Computed values

formula & case & theory & remark & result \\
\hline
Ta(110) with 0.8 F/nm² on the terrace & etch step *Ta + *F → TaF(g) (the Ta is an adatom, and takes F from the terrace), A = 1.23 nm² per surface cell & r2SCAN+rVV10 & - & Bader charge of the reacting F atom at the transition state -0.82 e \\
amorphous Al2O3 with 7.2 F per nm² & ligand transfer F* + Al(C2H5)3 → C2H5* + AlF(C2H5)2, which hands C2H5 to a top Al atom (originally bonded to 2 O and 2 F), 1.11 nm² cell & r2SCAN+rVV10 & one patch of a glass that a learned potential made; the surface is metastable, as it has a lower form & Bader charge of the reacting F atom at the transition state -0.93 e; Bader charge of the reacting C atom at the transition state -0.71 e \\
SnF₄(001) & ligand transfer F* + TiCl4 → Cl* + TiFCl3, which hands Cl to a top Sn atom (originally bonded to 6 F; already with 2 Cl in place of as many F), A = 1.65 nm² per surface cell & r2SCAN+rVV10 & - & Bader charge of the reacting F atom at the transition state -0.74 e; Bader charge of the reacting Ti atom at the transition state 2.11 e; Bader charge of the reacting Cl atom at the transition state -0.58 e \\